r²SCAN gives Y12Al7Ge [I4/mcm] a number of 4p electrons per germanium atom in filled states of 3.1 and a Ge 4p-band center vs. EF (occupied states) of -2.11 eV.
r²SCAN gives MgAu2In [Pm] an interband imaginary permittivity ε″ at 0.5 eV of 85, an interband imaginary permittivity ε″ at 0.75 eV of 55, an interband imaginary permittivity ε″ at 1 eV of 33, an interband imaginary permittivity ε″ at 1.25 eV of 27, an interband imaginary permittivity ε″ at 1.5 eV of 19 and an interband imaginary permittivity ε″ at 2 eV of 18.
r2SCAN+U gives SrMnNpO5 [P-1] a calculated bandgap of 1.2 eV.
r²SCAN gives NiIrPt [P4/nmm] a net magnetic moment μ of 0.0 μ_B/atom.
r²SCAN gives Na4PbO4 [P-1] a band gap pressure coefficient of 9.6 meV/GPa, a calculated V(dE_g/dV) of -0.47 eV, a calculated hydrostatic deformation potential of the lowest direct gap (dE/d ln V) of -0.47 eV and a bulk modulus −V(∂P/∂V) of 49.6 GPa.
r²SCAN predicts that Sc3Cu4Sn2Si2 [Immm] has a number of 3d electrons per scandium atom in filled states of 2.0, a Sc 3d-band center vs. EF (occupied states) of -2.10 eV, a number of 3d electrons per copper atom in filled states of 9.7, a Cu 3d-band center vs. EF (occupied states) of -3.64 eV, a number of 5s electrons per tin atom in filled states of 1.4 and a Sn 5s-band center vs. EF (occupied states) of -8.04 eV.
r²SCAN gives YbYGe2O7 [C2] a principal component of the electric field gradient at the yttrium site of 10.2 ×10²¹ V/m², an Y-site field-gradient asymmetry parameter of 0.69, a principal component of the electric field gradient at the germanium site of 6.16 ×10²¹ V/m², a Ge-site field-gradient asymmetry parameter of 0.22, a Ge quadrupolar coupling constant CQ (absolute value) of 29.2 MHz and a max. NQR freq. (Ge) of 4.84 MHz.
r2SCAN+rVV10 predicts that BaIn3Bi2 [C2/m] has an enthalpy of formation of -0.4 eV atom⁻¹.
r²SCAN gives Ca2FeSi2 [C2/m] a second-order elastic constant C11 of 88.6 GPa, a second-order elastic constant C12 of 40.2 GPa, a second-order elastic constant C13 of 30.9 GPa, a second-order elastic constant C22 of 132 GPa, a second-order elastic constant C23 of 27.5 GPa and a second-order elastic constant C33 of 139 GPa.
r²SCAN predicts that MgAuZn [P-62m] has a DOS at the Fermi level of 0.23 per eV per atom.
r²SCAN gives Li4ZnN3H3 [Imm2] a mean Bader basin volume V_Bader of Li of 3.0 Å^3, a mean Bader basin volume V_Bader of Zn of 12.0 Å^3, a mean Bader basin volume V_Bader of N of 17.8 Å^3 and a mean Bader basin volume V_Bader of H of 3.5 Å^3.
r²SCAN predicts that Pd4SbAs [Cmc21] has a free-carrier plasma frequency of 3.29 eV, a r.m.s. Fermi speed of 5.14 ×10⁵ m/s, a ρ0λ product of 24.2 ×10⁻¹⁶ Ω m², a lowest Drude plasma frequency of 3.25 eV, a largest principal plasma frequency of 3.33 eV and a ρλ product along the best axis of 23.4 ×10⁻¹⁶ Ω m².
HSE gives AuTe2I [Pmma] a calculated bandgap of 0.0 eV.
r²SCAN predicts that SrPdZn2Ga [Imm2] has a reflectivity for light of wavelength 450 nm of 60 %, a reflectivity for light of wavelength 550 nm of 69 %, a reflectivity for light of wavelength 633 nm of 72 % and a reflectivity for light of wavelength 650 nm of 71 %.
r2SCAN+rVV10 predicts that Tb7RhBr12 [R-3] has a valence-band separation Ev1 − Ev2 of 0.00 eV.
r²SCAN predicts that Cu2Ag3Au2 [Cmmm] has a reflectivity for light of wavelength 450 nm of 59 %, a reflectivity for light of wavelength 550 nm of 68 %, a reflectivity for light of wavelength 633 nm of 80 % and a reflectivity for light of wavelength 650 nm of 82 %.
r2SCAN+rVV10 predicts that C18H28MnN6O2S2 [P-1] has a K0 of 12 GPa.
r²SCAN gives FrPaB2O6 [Pmn21] a principal component of the electric field gradient at the francium site of -7.08 ×10²¹ V/m², a Fr-site field-gradient asymmetry parameter of 0.90, a principal component of the electric field gradient at the protactinium site of -13.5 ×10²¹ V/m², a Pa-site field-gradient asymmetry parameter of 0.41, a principal component of the electric field gradient at the boron site of 3.05 ×10²¹ V/m² and a B-site field-gradient asymmetry parameter of 0.22.
r²SCAN predicts that MnAu8Ga2 [P-1] has a number of 3d electrons per manganese atom in filled states of 5.4, a Mn 3d-band center vs. EF (occupied states) of -3.66 eV, a number of 5d electrons per gold atom in filled states of 9.7, an Au 5d-band center vs. EF (occupied states) of -4.75 eV, a number of 4s electrons per gallium atom in filled states of 1.4 and a Ga 4s-band center vs. EF (occupied states) of -6.97 eV.
r²SCAN gives MgCoCu [Imma] a calculated bandgap of 0.0 eV.
r²SCAN gives Sc3NiAu2Zn3 [P-62m] a Zn quadrupolar coupling constant CQ (absolute value) of 4.11 MHz and a max. NQR freq. (Zn) of 1.23 MHz.
HSE predicts that RbSrTaO4 [P21/m] has a calculated bandgap of 5.5 eV.
r²SCAN gives Co2ZrSi [Cmcm] a number of 3d electrons per cobalt atom in filled states of 7.8, a normalized first moment of the occupied Co 3d projected density of states about the VBM of -2.46 eV, a number of 4d electrons per zirconium atom in filled states of 3.2, a normalized first moment of the occupied Zr 4d projected density of states about the VBM of -2.58 eV, a number of 3p electrons per silicon atom in filled states of 3.1 and a normalized first moment of the occupied Si 3p projected density of states about the VBM of -4.17 eV.
r2SCAN+rVV10 gives KLiSn2Cl6 [P1] an enthalpy of formation of -1.6 eV atom⁻¹.